Computed values

Within PBEsol, vacancy-ordered double perovskite Cs<sub>2</sub>TeCl<sub>6</sub> (Fm-3m, cubic) is found to have a Poisson's ratio (Hill average) of 0.264, a transverse speed of sound in a polycrystal of 1.319 km/s and an elastic Debye temperature of 138.3 K.
cubic Ta<sub>7</sub>Ge (Pm-3, cubic) was studied in HSE06, where its Poisson's ratio (Hill average) equals 0.280, its longitudinal speed of sound in a polycrystal equals 4.661 km/s, its transverse speed of sound in a polycrystal equals 2.579 km/s and its elastic Debye temperature equals 327.5 K.